When an In atom (neighbours O at 2.04, 2.06, 2.10 and 2.10 Å; nearest metal Zn at 3.03 Å; 4.46 Å from the defect) at an O vacancy (charge +1; the missing O was bonded to 2 In and 1 Ga; nearest metals In at 1.6 Å, Ga at 1.9 Å, Zn at 2.5 Å, In at 2.8 Å and Ga at 3.0 Å) in low-density a-InGaZnO₄ (ρ = 4.75 g/cm³) is calculated with LAK on r2SCAN geometries (remark: not checked against measurements; a learned potential made the glass; the isotropic part lacks core polarization; this form is never the stable one in HSE06), the isotropic hyperfine interaction with the indium-115 nucleus is 80.0 MHz, the ¹¹⁵In HFCC (smallest-magnitude principal component) is 75.0 MHz, the middle eigenvalue of the In-115 hyperfine matrix (ordered by magnitude) is 76.0 MHz and the ¹¹⁵In A-tensor principal value (largest by absolute value) is 88.0 MHz.
When an In atom (neighbours O at 2.08, 2.12, 2.22, 2.27 and 2.32 Å; nearest metal In at 2.83 Å; 1.8 Å from the defect) with the most spin in its sphere at an O vacancy (charge +1; the missing O was bonded to 3 In; nearest metals In at 1.8 Å, In at 2.3 Å, In at 2.7 Å, In at 3.8 Å and In at 3.9 Å) in amorphous mixed oxide of indium, gallium and zinc in the atomic proportions 4:1:1 is calculated with r2SCAN meta-GGA (remark: not checked against measurements; a learned potential made the glass; it may ionize in a larger cell; this method's Ga and In couplings were 30 to 70% too small in two measured radicals; the isotropic part lacks core polarization; this form is never the stable one in HSE06), the isotropic hyperfine interaction with the indium-115 nucleus is 1594 MHz, the ¹¹⁵In HFCC (smallest-magnitude principal component) is 1549 MHz, the middle eigenvalue of the In-115 hyperfine matrix (ordered by magnitude) is 1550 MHz and the ¹¹⁵In A-tensor principal value (largest by absolute value) is 1682 MHz.